{"compound": "CaFe3O5", "space_group": "Cmcm", "method": "r²SCAN+U", "slope of E_g versus pressure [meV/GPa]": -13.2, "computed dE_g/d ln V [eV]": 2.24, "computed logarithmic volume derivative of the minimum direct bandgap [eV]": 2.24, "d ln M/d ln V": 0.09, "inverse volume compressibility [GPa]": 170}
{"compound": "Rb2NaVF6", "space_group": "R-3m", "method": "r²SCAN+U", "slope of E_g versus pressure [meV/GPa]": -11.6, "computed dE_g/d ln V [eV]": 0.56, "computed logarithmic volume derivative of the minimum direct bandgap [eV]": 0.35, "d ln M/d ln V": 0.02, "inverse volume compressibility [GPa]": 47.9}